tetragonal MgBeSi2As4 (I-4) by PET-OMAD-S (machine-learned potential) -> modulus of rigidity (Hill average) 36.65 GPa, isotropic Young's modulus in the Voigt–Reuss–Hill (VRH) scheme 93.32 GPa, elastic stiffness constant C11 102.2 GPa, elastic stiffness constant C12 50.99 GPa, elastic stiffness constant C13 52.41 GPa, elastic stiffness constant C33 101.2 GPa
Na4SrP2 (R-3m) by DFT-PBEsol -> electron band mass 0.11 m₀